monolayer NbOClI in the NbOI₂ structure, Cl on the upper side and I on the lower side, after relaxation of an initially polar structure / r2SCAN+rVV10 (remark: not checked against measurements) / d_min(Nb–O) for Nb with CN = 6 1.83 angstrom / longest Nb-O distance for 6-coordinate Nb 2.05 angstrom / d_min(Nb–Cl) for Nb with CN = 6 2.47 angstrom / longest Nb-Cl distance for 6-coordinate Nb 2.59 angstrom / d_min(Nb–I) for Nb with CN = 6 2.75 angstrom / longest Nb-I distance for 6-coordinate Nb 2.86 angstrom